First-principles data

With harmonic transition-state theory on r2SCAN+rVV10//rev-vdW-DF2, we obtain for CH3CH2I* dissociation into C2H5* + I* on the Ir(111) surface at an acac coverage of 3.1 nm⁻² (1.61 nm² cell, acac: acetylacetonate) (remark: the same calculation in rev-vdW-DF2 missed its lab check on clean surfaces' barriers; the layer has a lower arrangement that the search missed; the layer rearranges into a higher form than its reference, and a lower one may exist; the search may have missed a lower arrangement of the layer; further bonds break past the saddle) a log10 of the forward rate constant in s⁻¹ (200 °C) of 5.8, a log10 of the forward rate constant in s⁻¹ (300 °C) of 6.8, a log10 of the forward rate constant in s⁻¹ (400 °C) of 7.5 and a log10 of the reaction probability per collision from the gas (300 °C, if the layer doesn't block it) of -6.3.